tetragonal Th2Co2In (P4/mbm, #127) | DFT-r2SCAN | calculated band-gap energy: 0.00 eV
ScSbN (P4/nmm) | r2SCAN+rVV10 | calculated band-gap energy: 0.00 eV